Calculated properties

r2SCAN meta-GGA predicts that ordered Sn$_{0.5}$Ge$_{0.375}$Si$_{0.125}$ in P$\bar{4}$3m, cubic has a net spin moment of 0.0 μB per atom.

In experiments on CdP2 (α, Pna21), the density is 4.19 g/cm³ (single crystal, directly measured density). r²SCAN+rVV10 gives CdP2 in I4122 a density of 4.39 g/cm3, an energy above the convex hull of competing phases of 10 meV/atom and a crystal binding energy relative to isolated atoms of 2.98 eV per atom.

r2SCAN meta-GGA predicts that Sc$_{2}$Se in P$\bar{3}$m1, trigonal has a bulk modulus B$_{0}$ of 70 GPa.

r2SCAN meta-GGA predicts that TiAl3-type Pd$_{3}$Ta has a net spin moment of 0.0 μB per atom.

r²SCANh predicts that Zn$_{3}$Li$_{2}$GeP$_{4}$ in P$\bar{4}$2m, tetragonal has a net spin moment of 0.0 μB per atom.

r2SCAN meta-GGA gives BaCaMgWN4 in P21/c a mean atomic volume of 16 A^3/atom.

r²SCAN+rVV10 gives AuSbTe in P212121 a calculated band-gap energy of 0.3 eV.

r²SCAN+rVV10, without spin-orbit coupling predicts that Sn$_{2}$PbS$_{5}$ in Pnma, orthorhombic has a conduction-band effective mass of 0.58 mₑ.

isotropic Eliashberg theory in r²SCAN predicts that Al$_{3}$LiB$_{8}$ in P6/mmm, hexagonal (spin-orbit: if heavy) has an isotropic Eliashberg T$_{c}$ (r2SCAN, SOC-corrected where applicable) of 1.0 K.

r2SCAN meta-GGA gives Bi12AlO20 in I23 an E$_{f}$ of -1.4 eV per atom.

DFT (PBEsol) predicts that MgSi$_{11}$C$_{11}$ in P3m1, trigonal has a bulk modulus B$_{0}$ of 204 GPa.

r²SCAN+rVV10 gives the (100) facet of ordered Mg$_{0.25}$Cd$_{0.75}$Sb$_{2}$ in C222, orthorhombic an ionization energy of 4.7 eV.

r²SCAN+rVV10 predicts that BaInSbF in P4/nmm has a density of 6.11 g/cm3, an energy above the convex hull of competing phases of 92 meV/atom, a crystal binding energy relative to isolated atoms of 4.04 eV per atom and a DOS at E$_{F}$ of 0.22 per eV per atom.

r²SCAN+U predicts that the (110) facet of WO$_{3}$ in P2$_{1}$/c, monoclinic has a surface energy γ of 0.6 J/m2.

r²SCAN, Reuss's bound at 300 K gives Cu$_{3}$Ge in I4/mmm, tetragonal a r2SCAN-calculated K$_{Reuss}$ at room temperature of 129.6 GPa.

r²SCAN, with independent particles predicts that Ru$_{2}$VMg in Fm$\bar{3}$m, cubic has an Im(ñ) of the film at 365 nm of 4.11 and a n (film, λ = 365 nm) of 2.20.

linear response in r²SCAN gives InSc$_{2}$Se$_{4}$ in Cmcm, orthorhombic a λ of 0.38.

r²SCAN+U gives NiHgO$_{3}$ in R$\bar{3}$, rhombohedral a G of 26 GPa and a Young's modulus of 73 GPa.

HSE06 hybrid DFT predicts that Mg$_{3}$ZnO$_{8}$NH$_{3}$ in P2$_{1}$, monoclinic has a calculated band-gap energy of 3.7 eV.

r²SCAN+D4 gives HfGaTe in P4/nmm, tetragonal a density of 9.80 g/cm3, an energy above the convex hull of competing phases of 107 meV/atom and a DOS at E$_{F}$ of 0.42 per eV per atom.

HSE06 hybrid DFT predicts that Te$_{3}$Se in C2, monoclinic has a calculated E$_{g}$ (direct) of 0.86 eV.

Boltzmann equation in PET-OMat, on a structure that the potential relaxed and DFT didn't gives VSnMgO$_{3}$F$_{3}$ in Pmn2$_{1}$, orthorhombic (temperature: 300) a relative weight of the Wigner coherence term in κ$_{lat}$ at room temperature (BTE with an ML interatomic potential) of 6.45 %, a four-phonon scattering fraction for heat-carrying phonons at room temperature (BTE, MLIP) of 6.1 %, a mean free path above which phonons carry half of the heat at room temperature (Boltzmann transport, machine-learned potential) of 21.2 nm, a BTE-calculated a-axis lattice thermal conductivity κ$_{L}$ at room temperature using a machine learning potential (MLP) of 13.34 W/m-K, a lattice thermal conductivity κ$_{b}$ at room temperature from BTE calculations with an ML potential of 4.49 W/m-K and a lattice thermal conductivity κ$_{L}$ in the c direction at room temperature from the phonon BTE with a machine learning interatomic potential of 7.71 W/m-K.

TASK predicts that ZnBe$_{5}$As$_{2}$Se$_{3}$ in C222$_{1}$, orthorhombic has a calculated difference between the minimum direct gap and the fundamental gap with the TASK functional of 0.01 eV.

r2SCAN meta-GGA gives Tc7Ir in P-6m2 an E$_{f}$ of -0.1 eV per atom.